Calculations on the aqueous conversion of [MoO2(H2PO4)(OH)(H2O)2] (distorted octahedral, singlet, ligand bound by 1 phosphoryl O, protonated at phosphoryl O ×2) to [MoO2(H2PO4)(OH)(H2O)] (octahedral, singlet, ligand bound by 2 phosphoryl O, protonated at phosphoryl O ×2) (balanced by liquid water; ligand, in any protonation state: phosphate) with ωB97M-V/SMD//B3LYP-D4 with no outer waters (remark: not checked against measurements) yield a standard Gibbs energy change (ΔG°, 25 °C) of 2.3 kJ/mol.

With r²SCAN-D4/SMD//B3LYP-D4 with no outer waters, we obtain for the aqueous conversion of [Zn(C4H4O5)(H2O)5] (octahedral, singlet, ligand bound by 1 carboxyl O, protonated at alcohol O) to [Zn(C4H4O5)(H2O)3] (octahedral, singlet, ligand bound by 1 alcohol OH and 2 carboxyl O, protonated at coordinated alcohol O) (balanced by liquid water; ligand, in any protonation state: L-malate) (remark: not checked against measurements) a standard Gibbs energy change (ΔG°, 25 °C) of -0.4 kJ/mol.

With r²SCAN-D4/SMD//B3LYP-D4 with no outer waters, we obtain for the aqueous conversion of [Ni(C2H4NO2)2(H2O)2] (octahedral, triplet, ligand bound by 2 amine N and 2 carboxyl O) to [Ni(C2H4NO2)2(H2O)3] (octahedral, triplet, ligand bound by 2 amine N and 1 carboxyl O) (balanced by liquid water; ligand, in any protonation state: glycinate) (remark: not checked against measurements) a standard Gibbs energy change (ΔG°, 25 °C) of 24.3 kJ/mol.

With LC-ωPBE-D3(BJ)/SMD//B3LYP-D4 with no outer waters, we obtain for the aqueous conversion of [La(HO2)(H2O)7]²⁺ (distorted capped square antiprismatic, singlet, ligand bound by 1 O and 1 OH, protonated at coordinated O) to [La(HO2)(H2O)6]²⁺ (dodecahedral, singlet, ligand bound by 1 O and 1 OH, protonated at coordinated O) (balanced by liquid water; ligand, in any protonation state: peroxide) (remark: not checked against measurements) a standard Gibbs energy change (ΔG°, 25 °C) of -4.2 kJ/mol.

With PBE0-D3(BJ)/SMD//B3LYP-D4 with no outer waters, we obtain for the aqueous conversion of [Si(C2H3NO2)(OH)3]⁻ (trigonal bipyramidal, singlet, ligand bound by 1 O on N and 1 carbonyl O) to [Si(C2H4NO2)(OH)4]⁻ (trigonal bipyramidal, singlet, ligand bound by 1 O on N, protonated at amide N) (balanced by liquid water; ligand, in any protonation state: acetohydroxamate) (remark: not checked against measurements) a standard Gibbs energy change (ΔG°, 25 °C) of 17.0 kJ/mol.

With ωB97M-V/SMD//B3LYP-D4 with no outer waters, we obtain for the aqueous conversion of [Fe(C6H5O2)(H2O)4]²⁺ (octahedral, sextet, ligand bound by 1 phenolic O and 1 phenolic OH, protonated at coordinated phenolic O) to [Fe(C6H5O2)(H2O)5]²⁺ (octahedral, sextet, ligand bound by 1 phenolic O, protonated at phenolic O) (balanced by liquid water; ligand, in any protonation state: catecholate) (remark: not checked against measurements; a ligand is largely a radical, so the oxidation state is only formal) a standard Gibbs energy change (ΔG°, 25 °C) of 11.5 kJ/mol.

With ωB97M-V/SMD//B3LYP-D4 with no outer waters, we obtain for the aqueous conversion of [Co(CH3S)(H2O)5]⁺ (octahedral, quartet, ligand bound by 1 thiol S) to [Co(CH3S)(H2O)4]⁺ (trigonal bipyramidal, quartet, ligand bound by 1 thiol S) (balanced by liquid water; ligand, in any protonation state: methanethiolate) (remark: not checked against measurements) a standard Gibbs energy change (ΔG°, 25 °C) of 5.4 kJ/mol.

With LC-ωPBE-D3(BJ)/SMD//B3LYP-D4 with no outer waters, we obtain for the aqueous conversion of [Ga(C2H3O2)2(H2O)4]⁺ (octahedral, singlet, ligand bound by 2 carboxyl O) to [Ga(C2H3O2)2(H2O)3]⁺ (octahedral, singlet, ligand bound by 3 carboxyl O) (balanced by liquid water; ligand, in any protonation state: acetate) (remark: not checked against measurements) a standard Gibbs energy change (ΔG°, 25 °C) of 2.6 kJ/mol.

Calculations on the aqueous conversion of [Zn(NH2OH)2(H2O)4]²⁺ (octahedral, singlet, ligand bound by 1 O on N and 1 amine N, protonated at O on N and amine N) to [Zn(NH2OH)2(H2O)3]²⁺ (trigonal bipyramidal, singlet, ligand bound by 1 O on N and 1 amine N, protonated at O on N and amine N) (balanced by liquid water; ligand, in any protonation state: hydroxylamine) with LC-ωPBE-D3(BJ)/SMD//B3LYP-D4 with no outer waters (remark: not checked against measurements; a structure keeps a stray imaginary mode) yield a standard Gibbs energy change (ΔG°, 25 °C) of 7.4 kJ/mol.

Calculations on the aqueous conversion of [RuF3(OH)2(H2O)]⁻ (octahedral, triplet) to [RuF3(OH)2(H2O)]⁻ (octahedral, singlet) with ωB97M-V/SMD//B3LYP-D4 with no outer waters (remark: not checked against measurements) yield a standard Gibbs energy change (ΔG°, 25 °C) of 52.4 kJ/mol.

Calculations on the aqueous conversion of [Cu(C2H6O2)(H2O)5]²⁺ (octahedral, doublet, ligand bound by 1 alcohol OH, protonated at alcohol O and coordinated alcohol O) to [Cu(C2H6O2)(H2O)4]²⁺ (square pyramidal, doublet, ligand bound by 1 alcohol OH, protonated at alcohol O and coordinated alcohol O) (balanced by liquid water; ligand, in any protonation state: ethylene glycol) with r²SCAN-D4/SMD//B3LYP-D4 with no outer waters (remark: not checked against measurements) yield a standard Gibbs energy change (ΔG°, 25 °C) of 13.1 kJ/mol.

With ωB97M-V/SMD//B3LYP-D4 with no outer waters, we obtain for the aqueous conversion of [SrCl(OH)(H2O)5] (distorted pentagonal bipyramidal, singlet) to [SrCl(OH)(H2O)4] (octahedral, singlet) (balanced by liquid water) (remark: not checked against measurements) a standard Gibbs energy change (ΔG°, 25 °C) of -4.8 kJ/mol.